Task: estimate the r2SCAN+rVV10 result for the ligand transfer O* + BBr3 → O-BBr2* + Br*, which hands Br to a top Zr atom (originally bonded to 6 O) on bare monoclinic ZrO2(-111) (1.33 nm² cell) (remark: the saddle covers only a later part of the step).
Answer: bromine-zirconium distance in the transition-state geometry, for the bond that forms 4.21 angstrom, boron-oxygen distance in the transition-state geometry, for the bond that forms 1.33 angstrom, r(B-Br) at the TS, bond broken 2.52 angstrom and lower bound on ν‡, the imaginary frequency at the saddle point 97 cm-1